formula & space group & functional & remark & mixing energy relative to CdHg₂S₃ and CdHg₂Se₃ in the Cmc21 structure [meV/atom] \\
\hline
Cd₂Hg₄Se₃S₃ & P1 & HSEsol & doubtful: it includes the strain energy of another functional's geometry & -0.407 \\
Cd₂Hg₄SeS₅ & Cm & AM05 & - & 3.434 \\